Computed values

bare cubic TaN(100), distorted, HfCl4 adsorbed on a full inhibitor layer of (dimethylamino)trimethylsilane (bound by SiMe3(NMe2) → SiC5H14N* + ½ H2; 1.9 per nm²), less one molecule per cell,, 1.54 nm² cell, gas at 10 Pa by transition-state theory on rev-vdW-DF2//r2SCAN+rVV10 (remark: not checked against measurements; its electronic state is in doubt; the ideal slab's distortion is peculiar to this cell; with estimated vibrations) → log₁₀ of the equilibrium fractional surface coverage of the undissociated molecule at 250 °C, reactions excluded 0.0
Si(100)-(2×1), with one H on each dimer atom, carrying the product of RuO4 → RuO3* + O* (with further changes of bonds, opening one of the surface's Si-Si bonds, with one of its O inserted into a bond of the surface), H2 adsorbed, surface cell area 1.18 nm², p = 10 Pa by transition-state theory on HSE06-D3(BJ)//r2SCAN+rVV10 (remark: not checked against measurements; the precursor's own reaction is doubtful; the reference surface relaxed to a lower form) → log₁₀ of the equilibrium fractional surface coverage of the undissociated molecule at 250 °C, reactions excluded -7.3
clean TiN(100) surface, tris(methylcyclopentadienyl)yttrium adsorbed, surface cell area 1.16 nm², p = 10 Pa by transition-state theory on r2SCAN+rVV10 (remark: not checked against measurements) → log₁₀ of the equilibrium fractional surface coverage of the undissociated molecule at 250 °C, reactions excluded -3.8
a-HfO$_{2}$ with a surface OH coverage of 6.7 per nm², B2H6 adsorbed, surface cell area 1.19 nm², p = 10 Pa by transition-state theory on optB88-vdW//r2SCAN+rVV10 (remark: not checked against measurements; one patch of a glass that a learned potential made) → log₁₀ of the equilibrium fractional surface coverage of the undissociated molecule at 250 °C, reactions excluded -5.7
bare tungsten(110), tetrakis(dimethylamido)molybdenum adsorbed on a full inhibitor layer of aniline (bound by aniline → C6H6N* + ½ H2; 2.7 per nm²), surface cell area 1.48 nm², p = 10 Pa by transition-state theory on rev-vdW-DF2//r2SCAN+rVV10 (remark: not checked against measurements; with estimated vibrations) → log₁₀ of the equilibrium fractional surface coverage of the undissociated molecule at 250 °C, reactions excluded -8.8
bare molybdenum(110), H2 adsorbed on a full inhibitor layer of pyridine (bound by pyridine → C5H4N* + ½ H2; 4.6 per nm²), surface cell area 1.54 nm², p = 10 Pa by transition-state theory on rev-vdW-DF2//r2SCAN+rVV10 (remark: r2SCAN+rVV10 missed its lab check on layers' densities and losses) → log₁₀ of the equilibrium fractional surface coverage of the undissociated molecule at 250 °C, reactions excluded -7.6
bare ruthenium(0001), bis(diethylamino)silane adsorbed on a full inhibitor layer of butanethiol (bound by BuSH → C4H9S* + ½ H2; 5.7 per nm²), surface cell area 1.57 nm², p = 10 Pa by transition-state theory on rev-vdW-DF2//r2SCAN+rVV10 (remark: not checked against measurements; with estimated vibrations) → log₁₀ of the equilibrium fractional surface coverage of the undissociated molecule at 250 °C, reactions excluded -10.7
a-SiO$_{2}$ with a surface OH coverage of 4.1 per nm², MoO2Cl2 adsorbed on a full inhibitor layer of (dimethylamino)dimethyl(3,3,3-trifluoropropyl)silane (bound by SiMe2(C2H4CF3)(NMe2) + H* → SiC5H10F3* + C2H7N; 2.1 per nm²), surface cell area 1.45 nm², p = 10 Pa by transition-state theory on HSE06-D3(BJ)//r2SCAN+rVV10 (remark: not checked against measurements; one patch of a glass that a learned potential made; the slab has a lower form; with estimated vibrations) → log₁₀ of the equilibrium fractional surface coverage of the undissociated molecule at 400 °C, reactions excluded -9.3
a-Si$_{3}$N$_{4}$ with 4.3 NH$_{2}$/nm² and 4.3 NH/nm², (cyclopentadienyl)tris(dimethylamido)hafnium adsorbed on a full inhibitor layer of octylphosphonic acid (bound by OctPO3H2 + NH2* → PC8H18O3* + NH3; 4.3 per nm²), less one molecule per cell,, surface cell area 1.16 nm², p = 10 Pa by transition-state theory on HSE06-D3(BJ)//r2SCAN+rVV10 (remark: not checked against measurements; one patch of a glass that a learned potential made; the reference layer relaxed to a lower form; the slab has a lower form; with estimated vibrations) → log₁₀ of the equilibrium fractional surface coverage of the undissociated molecule at 250 °C, reactions excluded -9.5
bare copper(111), HfCl4 adsorbed on a full inhibitor layer of 1,3-diisopropylimidazol-2-ylidene (bound by IiPr → IiPr*; 1.3 per nm²), surface cell area 1.48 nm², p = 10 Pa by transition-state theory on r2SCAN+rVV10 (remark: not checked against measurements; it binds more strongly between the inhibitors; rates may be too high at low temperature; with estimated vibrations) → log₁₀ of the equilibrium fractional surface coverage of the undissociated molecule at 250 °C, reactions excluded -8.2
bare platinum(111), bis(acetylacetonato)dicarbonylruthenium adsorbed, surface cell area 1.67 nm², p = 10 Pa by transition-state theory on r2SCAN+rVV10 (remark: the adsorbed molecule has a nearly broken bond) → log₁₀ of the equilibrium fractional surface coverage of the undissociated molecule at 250 °C, reactions excluded 0.0
bare C54 TiSi$_{2}$(001) surface, H2 adsorbed on a full inhibitor layer of trimethoxy(propyl)silane (bound by Si(nPr)(OMe)3 → SiC5H13O2* + CH3O*; 1.3 per nm²), surface cell area 1.57 nm², p = 10 Pa by transition-state theory on optB88-vdW//r2SCAN+rVV10 (remark: r2SCAN+rVV10 missed its lab check on layers' densities and losses; the slab has a lower form) → log₁₀ of the equilibrium fractional surface coverage of the undissociated molecule at 250 °C, reactions excluded -7.1